Computed values

Crystal	Space group	Functional	Electric field gradient Vzz at Sr [×10²¹ V/m²]	Electric field gradient Vzz at Rh [×10²¹ V/m²]	Electric field gradient asymmetry η at the rhodium nucleus	Electric field gradient Vzz at O [×10²¹ V/m²]	Electric field gradient asymmetry η at the oxygen nucleus	Magnitude of CQ(O) [MHz]
SrPt3Rh4O12	Im-3	r2SCAN meta-GGA	0.00	1.82	0.00	-10.3	0.29	6.41